Computed values

Ni3Sn4 in C2/m, (001) slab, 15.3 Å thick | PW91 (remark: doubtful: it includes the strain energy of another functional's geometry) | E_surf 1.00 J/m2
alpha-Cr, (110) slab, 10.0 Å thick | GGA-PBE (remark: doubtful) | E_surf 3.39 J/m2; vs lab value: Cr (bcc, Im-3m): mean surface energy = 2.32 J/m² (value for 0 K)
TiMoN2 in P-6m2, (11-20) slab, 4.3 Å thick | GGA-PBEsol | E_surf 3.00 J/m2
half-Heusler YPtSb, (110) slab, 9.2 Å thick | r2SCAN+rVV10 | E_surf 1.43 J/m2
Al2CO in P-6m2, (11-20) surface, 6.9 Å film | GGA-PBE (remark: doubtful: it includes the strain energy of another functional's geometry) | E_surf 1.16 J/m2
Nb2W3Mo2 in C2/m, (100) slab, 4.9 Å thick | LDA (remark: doubtful: the reference from which the result counts may be unsound) | E_surf 3.52 J/m2
TiSiGe in Fdd2, (100) slab, 4.9 Å thick | GGA-PBEsol | E_surf 1.41 J/m2
In3PAs2 in P3m1, (11-20) slab, 8.6 Å thick | AM05 (remark: doubtful: it includes the strain energy of another functional's geometry) | E_surf 0.51 J/m2
HgZnSSe in P3m1, (11-20) slab, 8.1 Å thick | GGA-PBEsol | E_surf 0.21 J/m2
theta-Al2O3, (001) slab, 16.4 Å thick | GGA-PBEsol | E_surf 1.70 J/m2; vs lab value: Al2O3 (phase not stated): mean surface energy = 0.9 J/m²
Ta in Im-3m, (001) slab, 8.2 Å thick | EAM (force field) | E_surf 2.28 J/m2; vs lab value: Ta (Im-3m): mean surface energy = 2.5 J/m² (solid at melting point)
karrooite (MgTi2O5) in Cmcm, (001) surface, 10.1 Å film | GGA-PBE | E_surf 1.06 J/m2
wurtzite CdS, (11-20) slab, 8.4 Å thick | Stillinger-Weber (force field) | E_surf 0.92 J/m2
AgCoAl in I4mm, (110) slab, 10.2 Å thick | r²SCAN | E_surf 1.69 J/m2
B20 CoGe in P213, (001) surface, 7.0 Å film | optB86b-vdW (remark: doubtful: it includes the strain energy of another functional's geometry) | E_surf 1.62 J/m2
AlGaO3 in R3c, (11-20) surface, 7.3 Å film | GGA-PBE (remark: doubtful: it includes the strain energy of another functional's geometry) | E_surf 1.73 J/m2
Na4H3F in P4/mmm, (110) slab, 9.6 Å thick | LDA (remark: doubtful: it includes the strain energy of another functional's geometry) | E_surf 0.43 J/m2
In3As2Sb in P3m1, (11-20) surface, 4.4 Å film | GGA-PBE (remark: doubtful: it includes the strain energy of another functional's geometry) | E_surf 0.34 J/m2
Zn5S3SeTe in Imm2, (100) slab, 5.9 Å thick | PET-OMat-S (machine-learned potential) | E_surf 0.34 J/m2
Na3YCl6 in R-3, (11-20) surface, 14.1 Å film | r²SCAN (remark: doubtful: it includes the strain energy of another functional's geometry) | E_surf 0.33 J/m2
BaCaF4 in R-3m, (11-20) slab, 6.2 Å thick | PET-MAD-S 1.6+D3(BJ) (machine-learned potential) | E_surf 0.61 J/m2
HfTiSi2 in P21/m, (010) surface, 7.4 Å film | PET-MAD-S 1.6 (machine-learned potential) | E_surf 2.03 J/m2
HgZnSe2 in P63mc, (10-10) slab, 7.2 Å thick | GGA-PBEsol | E_surf 0.28 J/m2
Li2AgSb in Cmcm, (100) surface, 8.1 Å film | SCAN (remark: doubtful: it includes the strain energy of another functional's geometry) | E_surf 0.42 J/m2
zinc-blende InBi, (110) slab, 9.5 Å thick | LDA | E_surf 0.40 J/m2
ilmenite KSbO3, (10-11) slab, 4.5 Å thick | PBEsol+D3 (remark: doubtful: it includes the strain energy of another functional's geometry) | E_surf 0.81 J/m2
TiVSi4 in P21/m, (010) surface, 7.1 Å film | PET-OMat-S (machine-learned potential) | E_surf 1.57 J/m2
monoclinic InGaO3 in C2/m, (001) slab, 5.9 Å thick | GGA-PBE (remark: doubtful: it includes the strain energy of another functional's geometry) | E_surf 1.04 J/m2
rock-salt NaBr, (001) slab, 11.8 Å thick | PET-MAD-S 1.6+D3(BJ) (machine-learned potential) | E_surf 0.27 J/m2; vs lab value: surface energy = 0.178 J/m² ((001) face, extrapolated to 0 K, cleavage or contact angle)
TiTa in Cmmm, (100) slab, 4.9 Å thick | GGA-PBE (remark: doubtful: it includes the strain energy of another functional's geometry) | E_surf 1.97 J/m2
C49 TiSi2, (001) slab, 5.3 Å thick | GGA-PBEsol | E_surf 1.95 J/m2
neighborite (NaMgF3), (100) slab, 5.5 Å thick | r²SCAN (remark: doubtful: it includes the strain energy of another functional's geometry) | E_surf 0.74 J/m2